Computed values

AuCaGe (P-6m2) was studied in PET-OMat-S (machine-learned potential) (remark: without LO-TO splitting), where its highest optical phonon frequency at Γ equals 188 cm^-1.